Simulation summary

otherwise hydrogen-terminated Si(110) surface, band of the antisymmetric B-Cl stretch of Cl bonded to B (one mode per cell) at the reacting site after the step BCl3(g) → BCl2* + Cl* (at two bonded surface atoms (bare Si and bare Si)), cell area 1.3 nm²
functional: r2SCAN+rVV10
remark: not checked against measurements; the product may have lower forms
infrared intensity (per cell, field normal to the surface): 1.2 km/mol

α-cristobalite SiO₂(101) surface with 4.9 single silanol groups per nm², band of the bend of OH bonded to Si (mixed with the Si-O stretch of OH bonded to Si; one mode per cell) at the reacting site before the step O-HfCl3* + MeOH → O-HfCl2(OMe)* + HCl (earlier: HfCl4 binds at O-H and loses Cl as HCl), cell area 1.6 nm²
functional: rev-vdW-DF2
remark: not checked against measurements
infrared intensity (per cell, field normal to the surface): 53 km/mol

β-Si₃N₄(0001) surface terminated with 6.0 NH₂ and 6.0 NH per nm², band of the Si-N stretch of NH2 bonded to Hf and Si (one mode per cell) at the reacting site after the step N-Hf(NH2)(NMe2)2* + NH3 → N-Hf(NH2)2(NMe2)* + HNMe2 (earlier: Hf(NMe2)4 binds at N-H and loses NMe2 as HNMe2, then NH3 replaces the grafted group's NMe2 with NH2, releasing HNMe2), cell area 1.5 nm²
functional: PBEsol
remark: not checked against measurements; another conformer than in r2SCAN+rVV10; the product may have lower forms; rough, from few k-points
infrared intensity (per cell, summed over both in-plane directions): 0.7 km/mol

Ge(100)-2×1 saturated with one SH and one H per dimer (SH groups aligned on one side of the row), band of the bend of SH bonded to Ge (2 modes per cell) at the reacting site after the step S-H* + Hf(NMe2)4 → S-Hf(NMe2)3* + HNMe2, cell area 1.3 nm²
functional: r2SCAN+rVV10
remark: not checked against measurements; the product may have lower forms
infrared intensity (per cell, field normal to the surface): 0.1 km/mol